α-cristobalite SiO$_2$(101) slab bearing 4.9 single silanols (≡Si-OH) per square nanometer of surface, band of the Si-O stretch of O bonded to Ru and Si (mixed with the bend of OH bonded to Ru and Si; one mode per cell) at the reacting site after the step O-Ru(EtCp)* + N2H4 → O-Ru(NHNH2)* + EtCpH (earlier: Ru(EtCp)(dmpd) binds at O-H and loses dmpd as Hdmpd; dmpd = 2,4-dimethylpentadienyl), lateral cell size 1.6 nm² by r²SCAN+rVV10 (remark: such values missed their lab check in r2SCAN+rVV10; the product may have lower forms) => harmonic wavenumber 1028 cm-1, harmonic wavenumber with D in place of H 1031 cm-1